Calculated properties

1. HfW3Mo2N6 (C2/m), at 4 GPa: GGA-PBE length of lattice vector a 14.88 Å, b 2.887 Å, c lattice constant 5.771 Å, mass per unit volume 13.47 g/cm³, average nearest-neighbor distance 2.179 Å, shortest Mo–neighbor distance in the first coordination shell 2.167 Å
2. Pb4S3Se (No. 6): GGA-PBEsol cell volume per atom 26.5 Å³/atom
3. ZnHgTe2 (P3m1), on the lattice of CdHgTe2: LDA incompressibility 29 GPa
4. Co3LiO4 (No. 65), P = 20 GPa: LDA net magnetic moment μ 0.07 μ_B/atom
5. Zn2CdMg3O6 (No. 8), +1% (001) biaxial strain: LAK (remark: doubtful) directionally averaged hole effective mass (harmonic mean) 1.129 m₀
6. lanthanum dititanate (No. 36), ε_biax = -1.5% in the (010) plane, all other strains zero: GGA-PBEsol E(ε) − E(0) 7.837 meV per atom, mean biaxial stress (tension positive) -7.038 GPa
7. wurtzite indium nitride (No. 186), applied [0001]–[1-100] shear of +3.6%: PET-OMat-S+D3(BJ) (machine-learned potential) E(ε) − E(0) 3.269 meV per atom, σ_shear 1.792 GPa
8. WTaS4 (P-6m2): PBE+D3(BJ) minimum optical phonon frequency ω_min at the Γ point (imaginary modes negative) 25.09 cm⁻¹
9. Fe2YLaO6 (No. 123): GGA-PBE mass per unit volume 6.469 g/cm³, average nearest-neighbor distance 2.067 Å, length of lattice vector a 5.412 Å, c lattice constant 3.817 Å, average Fe-site bond length (6 nearest neighbors) 1.912 Å
10. ZnMg5S6 (No. 12), +1% uniaxial deformation along [100]: SevenNet-0 (machine-learned potential) E(ε) − E(0) 0.528 meV per atom, uniaxial tensile stress (negative in compression) 0.971 GPa
11. In6Se7 (No. 11), ε_biax = -2.25% in the (100) plane, all other strains zero: GGA-PBEsol E(ε) − E(0) 8.177 meV per atom, mean biaxial stress (tension positive) -2.396 GPa
12. InPd5As (No. 123), ε_biax = +3% in the (001) plane, all other strains zero: PET-MAD-S 1.6 (machine-learned potential) E(ε) − E(0) 25.51 meV per atom, mean biaxial stress (tension positive) 7.758 GPa